Calculated properties

Compound  Symmetry  Theory  Density of states within about 0.2 eV of the Fermi level [states/eV per atom]  Mean Fermi velocity [10⁵ m/s]  Shear modulus (Hill average) [GPa]  Young's modulus (Hill average) [GPa]  Elastic constant C11 [GPa]  Elastic constant C12 [GPa]
cubic CuGaPtZn  No. 216  HSE06 hybrid DFT  0.230  13.72  27.98  79.09  157.4  149.8